| Crystal | Space group | System | Theory | Result |
|---|---|---|---|---|
| trigonal NbWSi₃C₅ | P3m1 | vanadium on the Nb site, 1 in 4 | DFT-PBEsol | DOS within ~0.4 eV of E_F 0.318 states/eV per atom |
| tetragonal BaPdSnSi₂ | I4mm | Au on the Pd site, 1 in 5 | DFT-HSE06 | DOS within ~0.4 eV of E_F 0.283 states/eV per atom |
| rhombohedral Fe₄CoGe₂ | R3̄m | neutral Co on the Fe site (next to 3 Co, 7 Fe and 4 Ge), 28-atom cell | HSEsol | DOS within ~0.4 eV of E_F 0.307 states/eV per atom; spin polarization near the Fermi level -36.70 %; net magnetic moment of the simulation cell (spin only) 50.48 μB; largest single-site spin moment (m_max) 3.034 μB |
| Hf3ZrN2 | C2/m | neutral N vacancy (next to 5 Hf and 1 Zr), 36-atom cell | rev-vdW-DF2 | DOS within ~0.4 eV of E_F 0.669 states/eV per atom |
| rhombohedral Ti₂InS | R3m | neutral In vacancy, 28-atom cell | r2SCAN+D3(BJ)-ATM | DOS within ~0.4 eV of E_F 0.786 states/eV per atom |
| orthorhombic Sr₄RuFeO₈ | Cmmm | - | DFT (LDA) | DOS within ~0.4 eV of E_F 0.408 states/eV per atom; spin polarization near the Fermi level -13.48 %; largest single-site spin moment (m_max) 3.286 μB |
| Ti4N3 | I4/mmm | neutral Ti vacancy (5-fold site), 35-atom cell | DFT-PBEsol | DOS within ~0.4 eV of E_F 0.565 states/eV per atom |
| CuAl2-type Ta2Ni | I4/mcm | - | rev-vdW-DF2 | DOS within ~0.4 eV of E_F 0.918 states/eV per atom |
| monoclinic Zr₃Ir₂NiZn₂Ga | Cm | neutral Ga on the Ir site, 27-atom cell | DFT-PBEsol | DOS within ~0.4 eV of E_F 0.569 states/eV per atom |
| tetragonal ZrNi₂Al₅ | I4/mmm | W on the Zr site, 1 in 5 | DFT-r2SCAN | DOS within ~0.4 eV of E_F 0.276 states/eV per atom |
| Hf3AlN2 | P63/mmc | Ge substituting for Al, 1 in 8 | rMS-RPBEl | DOS within ~0.4 eV of E_F 0.310 states/eV per atom |
| tetragonal Ba₄SnP | P4/mmm | neutral P on the Sn site, 24-atom cell | HISS | DOS within ~0.4 eV of E_F 0.461 states/eV per atom |
| CoNiCuSi | F-43m | neutral Ni-on-Cu antisite, 32-atom cell | DFT-PBEsol | DOS within ~0.4 eV of E_F 0.670 states/eV per atom; largest single-site spin moment (m_max) 0.000 μB |
| CdI2-type zirconium(IV) telluride | - | - | DFT-r2SCAN | DOS within ~0.4 eV of E_F 0.233 states/eV per atom |
| Hf3Zr3Ti2N8 | Cm | neutral N vacancy (next to 4 Hf, 1 Ti and 1 Zr), 48-atom cell | DFT-HSE06 | DOS within ~0.4 eV of E_F 0.310 states/eV per atom |
| tetragonal Ba₅GaSi₂ | I4/mcm | neutral Ba vacancy (13-fold site), 32-atom cell | DFT-HSE06 | DOS within ~0.4 eV of E_F 0.762 states/eV per atom |
| trigonal YNi₃AuB | P3̄1m | Ga on the B site, 1 in 6 | SCAN+rVV10 | DOS within ~0.4 eV of E_F 0.453 states/eV per atom |
| cubic YCu₆O₈Cl | Fm3̄m | - | DFT-PBEsol | DOS within ~0.4 eV of E_F 0.479 states/eV per atom |
| tetragonal Mg₁₂In₃Ga | P4/mmm | Au on the Mg site (site 4 of 5), 1 in 48 | optB88-vdW | DOS within ~0.4 eV of E_F 0.352 states/eV per atom |
| monoclinic Ti₁₀NiSnSb₄ | C2 | neutral Ti on the Sb site, 32-atom cell | HSEsol | DOS within ~0.4 eV of E_F 0.653 states/eV per atom |
| CaNb2Ir2 | I4/mmm | Pd substituting for Ir, 1 in 10 | HISS | DOS within ~0.4 eV of E_F 0.403 states/eV per atom |
| Mg11AuZn2Ga2 | P1 | close pair | DFT-PBEsol | DOS within ~0.4 eV of E_F 0.373 states/eV per atom |
| orthorhombic Sc₅BiTe₄ | Immm | neutral Sc vacancy (site 3 of 3), 30-atom cell | DFT-HSE06 | DOS within ~0.4 eV of E_F 0.503 states/eV per atom |
| tetragonal CaLaPd₅As₂ | P4/mmm | neutral As on the Pd site (12-fold site), 36-atom cell | DFT-r2SCAN | DOS within ~0.4 eV of E_F 0.363 states/eV per atom |
| trigonal Y₂Pt₃PdGa₂ | P3m1 | neutral Ga interstitial, 32-atom cell | DFT-HSE06 | DOS within ~0.4 eV of E_F 0.379 states/eV per atom |
| Mg2Ir2Si | C2/m | Au substituting for Ir, 1 in 12 | DFT-HSE06 | DOS within ~0.4 eV of E_F 0.259 states/eV per atom |
| TiIrCo2 | P4/mmm | Zr substituting for Ti, 1 in 8 | MVS | DOS within ~0.4 eV of E_F 1.187 states/eV per atom |
| Cu3Au-type VIr₃ | - | Mg on the vanadium site, 25% Mg | DFT-HSE06 | DOS within ~0.4 eV of E_F 0.495 states/eV per atom |
| rhombohedral Si₂GeSn | R3̄m | B on the Si site (next to 3 Ge and 1 Sn), 1 in 16 | DFT-HSE06 | DOS within ~0.4 eV of E_F 0.090 states/eV per atom |
| tetragonal V₄MoAl | P4/mmm | Tl on the Al site, 1 in 4 | vdW-DF-C09 | DOS within ~0.4 eV of E_F 0.975 states/eV per atom |
| cubic Mn₁₅FeAl₁₆ | Fm3̄m | - | DFT-PBEsol | DOS within ~0.4 eV of E_F 0.924 states/eV per atom; spin polarization near the Fermi level -72.11 %; largest single-site spin moment (m_max) 2.194 μB |
| rhombohedral Ga₄PSb₃ | R3m | Sn on the Ga site (site 1 of 4), 1 in 16 | PBEsol+D3(BJ) | DOS within ~0.4 eV of E_F 0.147 states/eV per atom |